Simulation summary

Calculations on a Ga atom (bonded to 5 O at 1.85 to 2.24 Å) in amorphous Ga2O3 (defect-free, quenched sample 4) with HSE06 on r2SCAN geometries (remark: such values missed their lab check; a learned potential made the glass) yield a ⁷¹Ga quadrupolar coupling constant C_Q of 14.7 MHz.

With transition-state theory on ωB97M-V//r2SCAN+rVV10, we obtain for a full inhibitor layer of diethyl disulfide (bound by Et2S2 → Et2S2*) on amorphous HfO2 with 6.7×10¹⁴ OH/cm² (lateral cell area 1.19 nm², 0.8 molecules per square nanometre) (remark: r2SCAN+rVV10 missed its lab check on layers' densities and losses; one more molecule would fit; one patch of a glass that a learned potential made; this layer may not form) a log10(k_des/s⁻¹) for molecular desorption at 150 °C of 2.7, a log10(k_des/s⁻¹) for molecular desorption at 250 °C of 5.5, a log10(k_des/s⁻¹) for molecular desorption at 350 °C of 7.4 and a log10(k_des/s⁻¹) for molecular desorption at 450 °C of 8.7.

Calculations on an In atom (bonded to 6 O at 2.10 to 2.61 Å) in underdense amorphous InGaZnO4 of density 5.53 g/cm³ (defect-free quenched configuration #5) with HSE06 on r2SCAN geometries (remark: such values missed their lab check, which had only other elements; a learned potential made the glass; the sign means little, as η is near 1) yield a quadrupole coupling constant C_Q of ¹¹⁵In of -154 MHz.

With r2SCAN+rVV10, we obtain for the reaction Ge2H6(g) → Ge2H5* + H* (dissociative adsorption) at two neighbouring rebonded atoms at a step's foot (bare Si and bare Si) on clean 2×1-reconstructed Si(001) surface containing rebonded SB steps (A = 4.73 nm² per surface cell) (remark: this method missed its lab check on barriers; a structure isn't fully relaxed; the steps were kept buckled, though a level form with spins is lower in some methods) a barrier for the reverse reaction of 2.13 eV.

Calculations on Cl⁺ fragment ion production via e⁻ + ZrClBr2 → ZrBr2 + Cl⁺ + 2e⁻ in the gas phase with B2GP-PLYP-D3(BJ)//ωB97X-D3(BJ) (remark: not checked against measurements) yield a thermochemical reaction threshold ΔE(0 K) of 18.15 eV.

With LAK on r2SCAN geometries, we obtain for an O atom (bonded to 2 In and 1 Ga at 1.82 to 2.15 Å) in In-Ga-Zn oxide (amorphous, 3:1:2 metal atomic ratio) (defect-free quenched configuration #3) (remark: such values missed their lab check; a learned potential made the glass) a ¹⁷O QCC (C_Q) of 4.13 MHz.

With r2SCAN, we obtain for interstitial H in zinc-blende SiGe [F-43m] (an ordered alloy, charge +1, C3v symmetry, local vibrational mode: the highest of 3, an asymmetric Si-H-Ge stretch) (remark: rough, as the stretch pulls hard on its neighbours) a deuterium isotopic shift Δν in the harmonic approximation (D substituted for the defect H) of -594.9 cm^-1 and a ν(H)/ν(D) (harmonic, H → D at the defect) of 1.406.

Calculations on the gas-phase dissociative electron attachment e⁻ + In(OEt) → In⁻ + OEt with PBE0-D3(BJ)//ωB97X-D3(BJ) (remark: not checked against measurements; an atom's spin-orbit lowering may be too small; a structure keeps a stray imaginary mode) yield a thermochemical reaction threshold ΔE(0 K) of 2.84 eV.